Simulation summary

formula, symmetry, functional, result
ThB2C, Pmma, PBEsol, "electron-phonon resistivity at 300 K along the direction of highest conductivity 12.79 μΩ-cm; resistivity anisotropy ρ_max/ρ_min 1.46; Ziman resistivity ρe-ph at T = 77 K 1.14 μΩ-cm; relative temperature coefficient of the electron-phonon resistivity, d(ln ρ)/dT, at 300 K 0.497 % per K; Drude transport lifetime τtr at T = 300 K 22.2 fs; Drude plasma frequency ωp from PBEsol 3.74 eV"
FeB-type titanium monosilicide, Pnma, r2SCAN, electron-phonon resistivity at 300 K along the direction of highest conductivity 20.27 μΩ-cm
CaMg₂Pt₂, I4/mmm, PBEsol, electron-phonon resistivity at 300 K along the direction of highest conductivity 4.56 μΩ-cm; resistivity anisotropy ρ_max/ρ_min 3.11; line resistivity at 8 nm linewidth and 300 K (square cross-section) 10.0 μΩ-cm
LiSn₃, I4/mmm, r2SCAN, electron-phonon resistivity at 300 K along the direction of highest conductivity 31.47 μΩ-cm
beta-nickel hydride, -, PBEsol, electron-phonon resistivity at 300 K along the direction of highest conductivity 4.18 μΩ-cm; resistivity anisotropy ρ_max/ρ_min 1.00; line resistivity at 8 nm linewidth and 300 K (square cross-section) 14.5 μΩ-cm
Ti₂IrB₂, Cmmm, PBEsol, electron-phonon resistivity at 300 K along the direction of highest conductivity 9.41 μΩ-cm; resistivity anisotropy ρ_max/ρ_min 4.72; line resistivity at 8 nm linewidth and 300 K (square cross-section) 12.7 μΩ-cm
Hf2B2Bi, P-6m2, PBEsol, electron-phonon resistivity at 300 K along the direction of highest conductivity 14.21 μΩ-cm; resistivity anisotropy ρ_max/ρ_min 2.88; line resistivity at 8 nm linewidth and 300 K (square cross-section) 23.6 μΩ-cm
Li2AuZn, F-43m, PBEsol, "electron-phonon resistivity at 300 K along the direction of highest conductivity 9.24 μΩ-cm; resistivity anisotropy ρ_max/ρ_min 1.00; Ziman resistivity ρe-ph at T = 77 K 1.65 μΩ-cm; relative temperature coefficient of the electron-phonon resistivity, d(ln ρ)/dT, at 300 K 0.37 % per K; Drude transport lifetime τtr at T = 300 K 9.4 fs; Drude plasma frequency ωp from PBEsol 7.51 eV"
RuGaAl, P4/mmm, PBEsol, "electron-phonon resistivity at 300 K along the direction of highest conductivity 33.75 μΩ-cm; resistivity anisotropy ρ_max/ρ_min 1.85; Ziman resistivity ρe-ph at T = 77 K 5.81 μΩ-cm; relative temperature coefficient of the electron-phonon resistivity, d(ln ρ)/dT, at 300 K 0.38 % per K; Drude transport lifetime τtr at T = 300 K 27.3 fs; Drude plasma frequency ωp from PBEsol 1.92 eV"
KPt3Al2, P6/mmm, PBEsol, "electron-phonon resistivity at 300 K along the direction of highest conductivity 5.42 μΩ-cm; resistivity anisotropy ρ_max/ρ_min 4.49; Ziman resistivity ρe-ph at T = 77 K 2.17 μΩ-cm; relative temperature coefficient of the electron-phonon resistivity, d(ln ρ)/dT, at 300 K 0.35 % per K; Drude transport lifetime τtr at T = 300 K 11.6 fs; Drude plasma frequency ωp from PBEsol 6.12 eV"
BaAg₂Ge₂, I4/mmm, PBEsol, "electron-phonon resistivity at 300 K along the direction of highest conductivity 9.98 μΩ-cm; resistivity anisotropy ρ_max/ρ_min 2.00; Ziman resistivity ρe-ph at T = 77 K 2.89 μΩ-cm; relative temperature coefficient of the electron-phonon resistivity, d(ln ρ)/dT, at 300 K 0.349 % per K; Drude transport lifetime τtr at T = 300 K 11.6 fs; Drude plasma frequency ωp from PBEsol 5.31 eV"
LaPd₂SiP, I4mm, r2SCAN, "electron-phonon resistivity at 300 K along the direction of highest conductivity 14.96 μΩ-cm; resistivity anisotropy ρ_max/ρ_min 2.13; electrical resistivity due to phonon scattering at 77 K, calculated with Ziman's formula and the r2SCAN functional 4.10 μΩ-cm; temperature coefficient of the phonon-limited resistivity at 300 K in r2SCAN 0.36 % per K; Drude relaxation time at 300 K (r2SCAN) 10.1 fs; r2SCAN plasma frequency 4.59 eV"
YSbTe, P4/nmm, PBEsol, "electron-phonon resistivity at 300 K along the direction of highest conductivity 17.76 μΩ-cm; resistivity anisotropy ρ_max/ρ_min 11.96; Ziman resistivity ρe-ph at T = 77 K 4.78 μΩ-cm; relative temperature coefficient of the electron-phonon resistivity, d(ln ρ)/dT, at 300 K 0.35 % per K; Drude transport lifetime τtr at T = 300 K 11.4 fs; Drude plasma frequency ωp from PBEsol 4.10 eV"
Sn₄Sb₃, R-3m, r2SCAN, "electron-phonon resistivity at 300 K along the direction of highest conductivity 14.46 μΩ-cm; resistivity anisotropy ρ_max/ρ_min 2.32; electrical resistivity due to phonon scattering at 77 K, calculated with Ziman's formula and the r2SCAN functional 3.75 μΩ-cm; temperature coefficient of the phonon-limited resistivity at 300 K in r2SCAN 0.343 % per K; Drude relaxation time at 300 K (r2SCAN) 8.6 fs; r2SCAN plasma frequency 5.64 eV"
SrRu₂P₂, I4/mmm, PBEsol, electron-phonon resistivity at 300 K along the direction of highest conductivity 21.29 μΩ-cm; resistivity anisotropy ρ_max/ρ_min 1.20; line resistivity at 8 nm linewidth and 300 K (square cross-section) 40.2 μΩ-cm
thorium monotelluride (ThTe), Pm-3m, PBEsol, electron-phonon resistivity at 300 K along the direction of highest conductivity 6.70 μΩ-cm; resistivity anisotropy ρ_max/ρ_min 1.00; line resistivity at 8 nm linewidth and 300 K (square cross-section) 15.7 μΩ-cm
Pt3TlAs, P4mm, r2SCAN, electron-phonon resistivity at 300 K along the direction of highest conductivity 16.36 μΩ-cm
NaNb₂CS₂, P-3m1, PBEsol, "electron-phonon resistivity at 300 K along the direction of highest conductivity 41.03 μΩ-cm; resistivity anisotropy ρ_max/ρ_min 17.83; Ziman resistivity ρe-ph at T = 77 K 9.32 μΩ-cm; relative temperature coefficient of the electron-phonon resistivity, d(ln ρ)/dT, at 300 K 0.37 % per K; Drude transport lifetime τtr at T = 300 K 5.3 fs; Drude plasma frequency ωp from PBEsol 3.95 eV"
L10 TiGa, -, r2SCAN, "electron-phonon resistivity at 300 K along the direction of highest conductivity 12.23 μΩ-cm; resistivity anisotropy ρ_max/ρ_min 2.19; electrical resistivity due to phonon scattering at 77 K, calculated with Ziman's formula and the r2SCAN functional 1.85 μΩ-cm; temperature coefficient of the phonon-limited resistivity at 300 K in r2SCAN 0.38 % per K; Drude relaxation time at 300 K (r2SCAN) 12.8 fs; r2SCAN plasma frequency 5.06 eV"
Sc3Ir3SiP2, P-62m, PBEsol, "electron-phonon resistivity at 300 K along the direction of highest conductivity 16.90 μΩ-cm; resistivity anisotropy ρ_max/ρ_min 6.15; Ziman resistivity ρe-ph at T = 77 K 5.95 μΩ-cm; relative temperature coefficient of the electron-phonon resistivity, d(ln ρ)/dT, at 300 K 0.37 % per K; Drude transport lifetime τtr at T = 300 K 10.9 fs; Drude plasma frequency ωp from PBEsol 3.42 eV"
HfBeSi, P6₃/mmc, PBEsol, "electron-phonon resistivity at 300 K along the direction of highest conductivity 12.50 μΩ-cm; resistivity anisotropy ρ_max/ρ_min 1.11; Ziman resistivity ρe-ph at T = 77 K 1.54 μΩ-cm; relative temperature coefficient of the electron-phonon resistivity, d(ln ρ)/dT, at 300 K 0.42 % per K; Drude transport lifetime τtr at T = 300 K 45.7 fs; Drude plasma frequency ωp from PBEsol 2.83 eV"